## amorphous SiO₂ bearing 4.1 silicon-bound CH₃ groups per square nanometer, C atom (in C2H4O2; bonded to 2 O and C, and to C of the surface) of reacted acetic acid (turned into C3H7O2 (with CH3 from the slab, on Si)), adsorbed at a surface density of 0.69 × 10¹⁴ per cm²
r2SCAN+rVV10 results
remark: one small patch, and a learned potential made the glass; other products may be lower
shortest bond length C-O: 1.40 Å
longest bond length C-O: 1.45 Å
bond length C-C: 1.51 Å
bond length C-C (to the surface): 1.52 Å
height above the adsorbate-free surface's top heavy atom: -0.8 Å